At the LDA on r2SCAN+rVV10 geometries level, a freestanding (001)-oriented monoclinic HfO2 (P21/c) thin film with a thickness of 6 cation layers (2×1 in-plane supercell, bare slab, 1 Ta replacing Hf plus 1 N replacing O in a 53 Å² cell, dopants in the film's middle layers) (remark: not checked against measurements) shows a solution energy (taking up monoclinic TaON and giving off monoclinic HfO2) of 0.572 eV per Ta and a magnitude of the change on doping in the vacuum-level step of 0.20 eV.